Computed values

At the PBEsol level, Rb2TaNbO6 (Fm-3m) (on the lattice of K2TaNbO6) (remark: doubtful) shows a reciprocal of the direction-averaged inverse hole effective mass of 1.373 m_e.

When unstrained TiO2 (anatase, I41/amd) is measured, the hole mass is 0.8 m_e. According to GFN1-xTB (tight binding), anatase (TiO2) (-1% biaxial strain in the (100) plane) (remark: doubtful) has a reciprocal of the direction-averaged inverse hole effective mass of 1.190 m_e.

At the PBEsol level, In3GaP4 (Pmm2) (+1.5% biaxial strain in the (001) plane) shows a reciprocal of the direction-averaged inverse hole effective mass of 0.134 m_e, a strain energy E_s of 3.141 meV/atom and an average in-plane normal stress (+ tensile, − compressive) of 1.405 GPa.

At the PBE+D3(BJ) level, GeSi4C7 (P-6) (+2.25% shear strain between [11-20] and [1-100]) (remark: doubtful: the gap is so narrow that the bands may be inverted) shows a reciprocal of the direction-averaged inverse hole effective mass of 0.241 m_e.

According to PBE, ZnGeCl6 (R-3) (on the lattice of ZnSnCl6) has a reciprocal of the direction-averaged inverse hole effective mass of 2.272 m_e.

According to GFN1-xTB (tight binding), WMoS2Se2 (Pm) (+3% biaxial strain in the (001) plane) (remark: doubtful: it relaxed to a cell whose proportions differ from the given one's by over 8%) has a reciprocal of the direction-averaged inverse hole effective mass of 0.822 m_e, a strain energy E_s of 18.71 meV/atom and an average in-plane normal stress (+ tensile, − compressive) of 5.276 GPa.

According to PBE, orthorhombic FeSe2 (remark: doubtful) has a reciprocal of the direction-averaged inverse hole effective mass of 0.775 m_e.

Experiment gives unstrained CdS (wurtzite, zincblende) a hole mass of 0.8 m_e (300 K). At the PBEsol level, CdS (P3m1) (-1.5% biaxial strain in the (0001) plane) shows a reciprocal of the direction-averaged inverse hole effective mass of 0.296 m_e, a strain energy E_s of 3.935 meV/atom and an average in-plane normal stress (+ tensile, − compressive) of -1.518 GPa.

According to PBE, BaSrHfPbO6 (F-43m) (remark: doubtful) has a reciprocal of the direction-averaged inverse hole effective mass of 1.215 m_e.

At the GFN1-xTB (tight binding) level, an atomically thin sheet of Mo3S5Te shows a reciprocal of the direction-averaged inverse hole effective mass of 1.532 m_e.

At the r2SCAN level, Ba2BiTaO6 (Pmm2) (on the lattice of Pb2BiTaO6) (remark: doubtful) shows a reciprocal of the direction-averaged inverse hole effective mass of 1.117 m_e.

At the PBEsol level, ordered Hf0.5Zr0.5O2 (Pmmn) (+1.5% biaxial strain in the (001) plane, other dimensions held) (remark: doubtful) shows a reciprocal of the direction-averaged inverse hole effective mass of 1.435 m_e.